DFT results

orthorhombic CdTe [Pbca], (001) surface plane, t_film = 8.0 Å
functional: hybrid DFT (HSE06)
VBM depth below vacuum: 5.94 eV
experiment: CdTe (phase not stated): ionisation energy 5.78 eV (photothreshold)